Formula; Space group; Theory; Remark; Result
Y2HfAs3; P-3m1, No. 164; r²SCAN; -; "elastic constant C11 180 GPa; elastic constant C12 47.8 GPa; elastic constant C13 64.3 GPa; elastic constant C33 166 GPa; elastic constant C44 83.5 GPa; elastic constant C14 25.3 GPa"
parawollastonite (CaSiO3); P21/c; r²SCAN; -; "elastic constant C44 66.8 GPa; elastic constant C55 29.9 GPa; elastic constant C66 45.1 GPa; elastic constant C15 4.6 GPa; elastic constant C25 -2.7 GPa; elastic constant C35 11.2 GPa"
CoNi8; I4/mmm; r²SCAN; -; "elastic constant C11 409 GPa; elastic constant C12 89.2 GPa; elastic constant C13 174 GPa; elastic constant C33 314 GPa; elastic constant C44 151 GPa; elastic constant C66 64.4 GPa"
Gd3Y5O12; P1; r²SCAN; -; "elastic constant C44 65.4 GPa; elastic constant C55 59.1 GPa; elastic constant C66 58.9 GPa; elastic constant C14 -0.4 GPa; elastic constant C15 -0.3 GPa; elastic constant C16 -0.3 GPa"
La6IrP2Se3; C2/m, No. 12; r2SCAN+rVV10; -; "elastic constant C11 156 GPa; elastic constant C12 34.5 GPa; elastic constant C13 41.9 GPa; elastic constant C22 121 GPa; elastic constant C23 62.1 GPa; elastic constant C33 116 GPa"
Li2CuW2O8; P-1; r²SCAN; -; "elastic constant C11 211 GPa; elastic constant C12 70.2 GPa; elastic constant C13 64.8 GPa; elastic constant C22 209 GPa; elastic constant C23 72.4 GPa; elastic constant C33 151 GPa"
Ho2Ni3B6; Cmmm, No. 65; r²SCAN; -; "elastic constant C44 155 GPa; elastic constant C55 172 GPa; elastic constant C66 148 GPa"
KBrCl; C2/m, No. 12; r2SCAN+rVV10; -; elastic constant C46 1.8 GPa
DyCoSi; Pnma, No. 62; r²SCAN; -; "elastic constant C11 213 GPa; elastic constant C12 46.2 GPa; elastic constant C13 84.9 GPa; elastic constant C22 203 GPa; elastic constant C23 64.0 GPa; elastic constant C33 102 GPa"
Hf6PdAs2; P-62m; r²SCAN; -; "elastic constant C11 244 GPa; elastic constant C12 98.5 GPa; elastic constant C13 99.0 GPa; elastic constant C33 215 GPa; elastic constant C44 95.5 GPa"
MnFeRuGa; Cm; r²SCAN; -; "elastic constant C11 267 GPa; elastic constant C12 130 GPa; elastic constant C13 83.2 GPa; elastic constant C22 277 GPa; elastic constant C23 93.5 GPa; elastic constant C33 313 GPa"
Sc4SnN3; P6_3/mmc, No. 194; r²SCAN; -; "elastic constant C11 314 GPa; elastic constant C12 82.9 GPa; elastic constant C13 67.1 GPa; elastic constant C33 296 GPa; elastic constant C44 99.9 GPa"
Sc2Sn3; Fdd2; r²SCAN; -; "elastic constant C11 99.8 GPa; elastic constant C12 42.1 GPa; elastic constant C13 70.3 GPa; elastic constant C22 110 GPa; elastic constant C23 56.9 GPa; elastic constant C33 85.4 GPa"
ZnN4H8Te; P2_1, No. 4; r2SCAN+rVV10; -; elastic constant C46 -0.4 GPa
Cr3PtB3; Cmcm, No. 63; r²SCAN; -; "elastic constant C44 155 GPa; elastic constant C55 190 GPa; elastic constant C66 164 GPa"
Y5Se5S2; C2/m, No. 12; r2SCAN+rVV10; -; "elastic constant C11 120 GPa; elastic constant C12 53.9 GPa; elastic constant C13 52.7 GPa; elastic constant C22 138 GPa; elastic constant C23 43.5 GPa; elastic constant C33 126 GPa"
BaBOF3; P2_1/c, No. 14; r²SCAN; -; elastic constant C46 -2.2 GPa
Ca8Pd2Ag; Cm, No. 8; r²SCAN; elastically unstable; "elastic constant C11 49.5 GPa; elastic constant C12 17.6 GPa; elastic constant C13 16.3 GPa; elastic constant C22 48.1 GPa; elastic constant C23 18.1 GPa; elastic constant C33 34.0 GPa"
V3C2P; P63/mmc; r²SCAN; -; "elastic constant C11 429 GPa; elastic constant C12 120 GPa; elastic constant C13 195 GPa; elastic constant C33 410 GPa; elastic constant C44 206 GPa"
In2CrTiF8; P-1, No. 2; r2SCAN+U+rVV10; -; "elastic constant C45 -0.6 GPa; elastic constant C46 0.2 GPa; elastic constant C56 -4.2 GPa"
Sc3InO; Pm-3m, No. 221; r²SCAN; -; "elastic constant C11 187 GPa; elastic constant C12 64.9 GPa; elastic constant C44 73.2 GPa"
Sc3NiPt2; P-3m1, No. 164; r²SCAN; -; "elastic constant C11 203 GPa; elastic constant C12 111 GPa; elastic constant C13 103 GPa; elastic constant C33 205 GPa; elastic constant C44 40.6 GPa; elastic constant C14 -9.8 GPa"
SmMg2Cu9; P6_3/mmc, No. 194; r²SCAN; -; "elastic constant C11 174 GPa; elastic constant C12 80.8 GPa; elastic constant C13 76.8 GPa; elastic constant C33 184 GPa; elastic constant C44 43.0 GPa"
Sm3Co6Sn5; Immm, No. 71; r²SCAN; -; "elastic constant C11 174 GPa; elastic constant C12 57.4 GPa; elastic constant C13 71.4 GPa; elastic constant C22 135 GPa; elastic constant C23 55.4 GPa; elastic constant C33 155 GPa"